crystal & symmetry & system & theory & remark & result \\
\hline
Pt$_2$Pd$_4$Si$_3$ & Amm2, #38 & - & r²SCAN & doubtful & density of states within about 0.4 eV of the Fermi level 0.196 states/eV per atom \\
CsRb3 & Fm-3m & Sr substituting for Cs, 1 in 8 & GGA-PBEsol & - & density of states within about 0.4 eV of the Fermi level 0.956 states/eV per atom \\
AsP$_3$ & R$\bar{3}$m, #166 & - & rev-vdW-DF2 & - & density of states within about 0.4 eV of the Fermi level 0.164 states/eV per atom; energy of mixing from As and P in the R-3m structure 25.07 meV/atom; Poisson's ratio (Hill average) 0.200 \\
ScAl$_2$GaO$_6$ & Cm, #8 & - & GGA-PBEsol & doubtful & hole mass (harmonic mean over directions) 2.513 m_e \\
CaMn$_2$Sb$_2$ & P$\bar{3}$m1, #164 & Sn$_{\mathrm{Sb}}$ center, 1/12 substitution & PET-OMat-S (machine-learned potential) & - & substitution energy 0.6 eV \\
Li$_{15}$Si$_4$ & I$\bar{4}$3d, #220 & As$_{\mathrm{Si}}$ center, 1/8 substitution & PET-OMAD-S (machine-learned potential) & - & substitution energy -1.8 eV \\
TiNiSi4 & R-3m & - & GGA-PBE & - & density of states within about 0.4 eV of the Fermi level 0.367 states/eV per atom \\
BN & F-43m & (110) surface, 5.1 Å film & PW91 & - & ionization potential 6.5 eV \\